Computed values

## V_O near the nitrided SiO2/polar-face 4H-SiC interface, 0.9 Å into the amorphous SiO2 from interface 1, the Si face, (0001), of 4H-SiC against nitrided SiO2
HISS results
remark: one site in one model; shallow levels aren't counted
stable charge with the Fermi level at the VBM of 4H-SiC: 2 e